First-principles data

## AuPTe in Cm, uniaxial [010] strain of +1.2%
PET-OMat-S (machine-learned potential) results
remark: doubtful: it relaxed to a cell whose proportions differ from the given one's by over 8%
volume: 24.5 A^3/atom

## Mo5Al2C2N in R-3m
PET-OMat-S (machine-learned potential) results
stiffness matrix element C44: 108.7 GPa
Poisson's ratio from the Hill-averaged bulk and shear moduli: 0.334
longitudinal wave speed cL in a polycrystal: 6.523 km/s
polycrystalline shear wave velocity: 3.255 km/s
elastic Debye temperature θD: 467.1 K

## Sc2InSbO6 in R3
WC results
remark: doubtful
electron effective mass m*: 0.88 m0

## ScNiBi2 in P4/nmm, at 1 GPa
PBEsol results
D(E) averaged from about 0.2 eV below to about 0.2 eV above EF: 0.627 states/eV per atom

## HfCrAl6 in P4/mmm
PET-OMat-S (machine-learned potential) results
compression modulus: 103 GPa

## NbPt3 in Pmmn, biaxial ε∥ = +1%, (001) plane
MS-PBEl results
D(E) averaged from about 0.2 eV below to about 0.2 eV above EF: 0.602 states/eV per atom

## C6H3Cl3 in C2/c, biaxial ε∥ = -0.8%, (001) plane
r²SCAN+D3(BJ) results
electron effective mass m*: 3.75 m0

## Be4FeGe in F-43m
r2SCAN results
remark: doubtful
Poisson's ratio from the Hill-averaged bulk and shear moduli: 0.245

## MoCu3 in Fm-3m
vdW-DF2 results
remark: doubtful: it includes the strain energy of another functional's geometry
ΔEf: 0.43 eV/atom

## In4Pd6SnPb in C2/m, +1% biaxial strain in the (100) plane, other dimensions held
r2SCAN results
average nearest-neighbor distance: 2.801 Å
shortest Pd nearest-neighbour distance: 2.733 Å
distance from Pd to its farthest first-shell neighbor: 3.638 Å

## Y2C3N6 in C2/m, uniaxial [010] strain of +2%
r2SCAN results
electron effective mass m*: 0.80 m0

## Sr2Cu2ZnO2Se2 in I4/mmm
GAM results
ΔEf: -1.12 eV/atom

## Ba5N4 in Cmce
r2SCAN results
mh* (harmonic average over directions): 0.621 m0

## YSiGe in P6/mmm
PET-OMat-S (machine-learned potential) results
ΔEf: -0.50 eV/atom

## MnPt2Al in Cmmm, biaxial ε∥ = +3%, (010) plane
rVV10 results
remark: not the ground state
magnetic moment per atom: 1.08 μ_B/atom

## ZnSnS3 in R-3
HSE06 results
electron effective mass m*: 0.21 m0